Calculated properties

| Compound | Symmetry | System | Theory | Result | observed |
|---|---|---|---|---|---|
| fluorite-type SrCl2 | Fm-3m | +3% biaxial strain in the (001) plane, other dimensions held | LAK | energy difference ΔE with respect to the unstrained lattice 13.60 meV/atom; half-trace of the in-plane stress tensor (compression negative) 2.627 GPa | - |
| TiTaN | P3m1, trigonal | - | r2SCAN | room-temperature resistivity 20 μΩ-cm | - |
| LiF | - | pressurized to 15 GPa | PBEsol | unit-cell edge length a 3.811 Å; theoretical density 3.112 g/cm^3; average nearest-neighbor distance 1.906 Å; minimum distance from F to its nearest neighbors 1.906 Å; distance from fluorine to the furthest atom in its first coordination sphere 1.906 Å; volume change -13.69 % | LiF (Fm-3m) at ambient pressure: a = 4.017 Å; LiF (cubic, Fm-3m) at ambient pressure: density = 2.63 g/cm³ |
| cubic CsK2Sb | - | pressurized to 4.5 GPa | PBEsol | calculated E_g 1.3 eV | CsK2Sb (cubic, AlCu2Mn type, Fm-3m): band gap = 1.0 eV (p-type) |